DFT results

* amorphous InGaZnO4, Zn atom (bonded to 4 O at 1.94 to 1.99 Å), defect-free, quenched sample 7: LAK on r²SCAN geometries (remark: such values missed their lab check; a learned potential made the glass) C_Q(⁶⁷Zn) 17.7 MHz
* amorphous In-Ga-Zn oxide (In:Ga:Zn = 5:1:3), Zn atom (bonded to 4 O; 2.79 Å from the defect) at an O vacancy (charge +2; the missing O was bonded to 2 In and 2 Zn; nearest metals Zn at 2.3 Å, In at 2.6 Å, Zn at 2.8 Å, In at 2.8 Å and Ga at 3.1 Å): LAK on r²SCAN geometries (remark: such values missed their lab check; a learned potential made the glass; includes a lasting rearrangement of the glass) C_Q(⁶⁷Zn) 27.7 MHz
* amorphous In-Zn mixed oxide with a molar In-to-Zn ratio of 1:1, Zn atom (bonded to 4 O at 1.89 to 2.08 Å) (the lower in coupling of 2 such), undefected host, quenched structure no. 2: HSE06 on r²SCAN geometries (remark: such values missed their lab check; a learned potential made the glass) C_Q(⁶⁷Zn) -25.8 MHz
* amorphous In-Ga-Zn-O (In:Ga:Zn = 1:1:4), Zn atom (bonded to 4 O; 3.44 Å from the defect) at an O vacancy holding one H (charge -1; as H on metal; the missing O was bonded to 4 Zn; nearest metals Zn at 1.9 Å, Zn at 2.1 Å, Zn at 2.1 Å, Zn at 2.8 Å and Zn at 3.0 Å): r2SCAN (remark: such values missed their lab check; a learned potential made the glass; it may ionize in a larger cell; metals trap two of the electrons, and in HSE06 such forms are almost never as stable as charge +1) C_Q(⁶⁷Zn) 24.3 MHz, electric field gradient asymmetry parameter 0.74
* amorphous In-Ga-Zn-O (In:Ga:Zn = 3:1:2), Zn atom (bonded to 4 O; 3.80 Å from the defect) at interstitial H (charge -1; as a hydroxyl; nearest metals Zn at 2.3 Å, In at 2.4 Å, In at 2.7 Å, In at 2.8 Å and In at 3.0 Å): HSE06 on r²SCAN geometries (remark: such values missed their lab check; a learned potential made the glass; metals trap two of the electrons, and in HSE06 such forms are almost never as stable as charge +1; includes a lasting rearrangement of the glass) C_Q(⁶⁷Zn) 23.4 MHz
* amorphous In-Ga-Zn-O (In:Ga:Zn = 5:1:6), Zn atom (bonded to 4 O; 3.17 Å from the defect) at an O vacancy (charge +2; the missing O was bonded to 2 In and 1 Ga; nearest metals In at 2.2 Å, Ga at 2.5 Å, Zn at 3.2 Å, Zn at 3.3 Å and In at 3.3 Å): LAK on r²SCAN geometries (remark: such values missed their lab check; a learned potential made the glass; includes a lasting rearrangement of the glass) C_Q(⁶⁷Zn) 26.8 MHz
* amorphous In-Zn mixed oxide with a molar In-to-Zn ratio of 1:3, Zn atom (bonded to 4 O and 1 H; to 5 O without the defect; 1.82 Å from the defect) at an O vacancy holding one H (charge +1; as H on metal; the missing O was bonded to 2 In and 2 Zn; nearest metals Zn at 1.8 Å, Zn at 2.3 Å, In at 2.5 Å, In at 2.6 Å and Zn at 2.8 Å): LAK on r²SCAN geometries (remark: such values missed their lab check; a learned potential made the glass) C_Q(⁶⁷Zn) 14.4 MHz
* amorphous In-Ga-Zn oxide (In:Ga:Zn = 1:1:2), Zn atom (bonded to 5 O; to 4 O without the defect; 2.55 Å from the defect) at interstitial H (charge -1; as a hydroxyl; nearest metals Zn at 2.5 Å, Zn at 2.6 Å, Ga at 2.9 Å, In at 3.4 Å and Ga at 3.5 Å): HSE06 on r²SCAN geometries (remark: such values missed their lab check; a learned potential made the glass; metals trap two of the electrons, and in HSE06 such forms are almost never as stable as charge +1) C_Q(⁶⁷Zn) -8.7 MHz